Task: estimate the transition-state theory on r²SCAN+rVV10 result for a single W adatom on 1.5% biaxially tensile-strained Cu(100) (remark: not checked against measurements; functionals disagree on its spin).
Answer: adatom hop rate per path along the easy diffusion direction at 25 °C 3.4 s⁻¹, adatom hop rate per path along the easy diffusion direction at 100 °C 810 s⁻¹, adatom hop rate per path along the easy diffusion direction at 250 °C 420000 s⁻¹ and adatom hop rate per path along the easy diffusion direction at 400 °C 1.4e+07 s⁻¹